NaBiTe$_2$ in R-3m, no. 166
functional: evGW0 from r2SCAN
minimum direct band gap (evGW0): 2.05 eV